Computed values

| Compound | Symmetry | Functional | Remark | Magnetic moment [Bohr magnetons per atom] |
|---|---|---|---|---|
| L12 NbRu3 | - | r2SCAN | - | 0.00 |
| Mg16Ga8AsP7N32 | Cm | r²SCANh | - | 0.00 |
| Mo3S3I | R-3, #148 | r²SCAN+rVV10 | - | 0.00 |
| tetradymite-type Bi2Te2Se | R-3m, #166 | r²SCAN+D4 | - | 0.00 |
| strontium arsenate | R-3m, #166 | HSE06 | - | 0.00 |
| K2PdO2 | Immm | r2SCAN | - | 0.00 |
| LaMg5Zn2 | Immm, #71 | r2SCAN | - | 0.00 |
| ordered CdTe0.5Se0.5 | P-4m2, #115 | HSE06+D3 | - | 0.00 |
| Ti3NbO8 | P2/m, #10 | r2SCAN | the magnetic order is undecided | 0.04 |
| Y2B3C2 | Cmmm | LDA | - | 0.00 |
| SrPt3Cu2 | P6/mmm, #191 | PBEsol | - | 0.00 |
| Mg2Ni2Ta2O9 | P-3c1, #165 | r²SCAN+U | - | 0.00 |
| GeSb3Te6 | P21/m | r²SCAN+rVV10 | - | 0.00 |
| ZnAlSbTe | P3m1, #156 | HSE06+D3 | - | 0.00 |
| Ta3S2 | Aem2, #39 | r2SCAN | - | 0.00 |
| Li3Hg3Sn | Cmmm, #65 | r²SCAN+rVV10 | - | 0.00 |
| LuGa11Si36C36N12 | Cm | r2SCAN | - | 0.00 |
| cubic AlV2O4 | - | r2SCAN | - | 0.00 |
| Li8Cd | I4/mmm, #139 | r2SCAN | - | 0.00 |
| ThFe2Si2 | I4/mmm, #139 | r2SCAN | - | 0.00 |
| Y3PtO | Cmcm | r²SCAN+rVV10 | the magnetic order is undecided | 0.00 |
| Na32Mn7HfO32 | P1, #1 | r²SCANh | - | 0.29 |
| Cd3GaSbTe3 | R3m | r²SCAN+rVV10 | - | 0.00 |
| In2Ga4O9 | P-3c1, #165 | r2SCAN | - | 0.00 |